DFT results

Formula; Case; Functional; Remark; Result
AlMe3 adsorbed on a free monolayer of MoS2; coverage 0.72 per nm², intact; RPA@PBEsol//r2SCAN+rVV10; "not checked against measurements; counts from the monomer, though the vapour can be largely dimers"; E_ads (negative for stable adsorption) -0.40 eV
P21/c Hf0.5Zr0.5O2 with 18.8% of the cations replaced by Bi, charge-balanced by O vacancies at 4.69% site concentration; stress-free, one quasi-random Hf13Zr13Bi6O61 cell; r2SCAN+rVV10; -; "ECN(O) 3.2; average first-shell bond length of O 2.145 angstrom"
the gas-phase protolysis Zn(C2H5)2 + CH3CH(CH3)OH → Zn(CH3CH(CH3)O)(C2H5) + C2H6; -; PW6B95-D3(BJ)//ωB97X-D3(BJ); -; ΔrH(298 K) -80.2 kJ mol⁻¹
SiHMe3 adsorbed on bare W(110); coverage 0.88 per nm², intact; r2SCAN+rVV10; at best metastable, as a reacted form is lower in r2SCAN+rVV10; "adsorbate net charge from Bader analysis -0.06 e; work function change upon adsorption -0.57 eV"
gaseous SiCl3(OH)⁻; doublet, anion of: trichloro(hydroxy)silane; ωB97X-D3(BJ); -; "maximum Hirshfeld atomic spin population for Cl 0.18; Hirshfeld spin population of the OH ligand 0.03"
antipolar Pbca HfO2 co-doped with 12.5% Y and 6.25% Ce on the cation sublattice and charge-compensated by 3.12% vacancies on the O sublattice; stress-free, one quasi-random Hf26Y4Ce2O62 cell; DFT (r2SCAN); not checked against measurements; calculated VBM–CBM gap (counting any defect levels) 2.1 eV
InGaZnO4 quenched into the amorphous state at 270 K ps⁻¹; "O atom (bonded to 2 Ga and 1 Zn; 2.63 Å from the defect) at an O vacancy holding one H (charge +1; as H on metal; the missing O was bonded to 1 In and 3 Zn; nearest metals Zn at 1.9 Å, Zn at 2.3 Å, In at 2.6 Å, Zn at 2.9 Å and Ga at 3.2 Å)"; LAK on r2SCAN geometries; "such values missed their lab check; a learned potential made the glass; includes a lasting rearrangement of the glass"; ¹⁷O quadrupole coupling C_Q (eQV_zz/h) 5.63 MHz
initially bare Ag(100), after adsorbing 9.0 Cl per nm²; 1.33 nm² cell; r2SCAN+rVV10; a rebuilt layer, which a real surface needn't reach; number of back bonds broken in the simulation cell 20
Si-terminated HfSi(210) (unit cell with b < c < a) with an adsorbed layer of N(CH3)2; 1.07 nm² cell; r2SCAN+rVV10//rev-vdW-DF2; "not checked against measurements; the surface itself rearranges"; ΔEf per adsorbate at θ = 6.5 nm⁻² (ref. CH4(g), NH3(g), H2(g)) 2.01 eV
AlN (wurtzite), Y content 16.7% of cation sites; (0001) film at -2% biaxial strain, one quasi-random Al40Y8N48 cell, uniform polarization reversal through the layered hexagonal structure; r2SCAN+rVV10; -; "half of the polarisation reversal 2P_s along the c-axis 131.0 μC cm⁻²; mean anion displacement relative to the cations 1.245 angstrom; effective anion charge averaged over the switching path -2.93 e"
ligand redistribution MoO2Cl2(g) + SiH2I2(g) → MoO2ClI(g) + SiH2ClI(g); -; ωB97M-V//ωB97X-D3(BJ); not checked against measurements; "ΔrH(298 K) -13.3 kJ mol⁻¹; ΔrG(100 °C, 1 bar) -17.7 kJ mol⁻¹; ΔrG(200 °C, 1 bar) -18.9 kJ mol⁻¹; ΔrG(300 °C, 1 bar) -20.1 kJ mol⁻¹; ΔrG(400 °C, 1 bar) -21.3 kJ mol⁻¹"
EtCOOH adsorbed on bare Cu(111); coverage 1.14 per nm², intact; vdW-DF2; the same calculation in r2SCAN+rVV10 missed its lab check; E_ads (negative for stable adsorption) -0.38 eV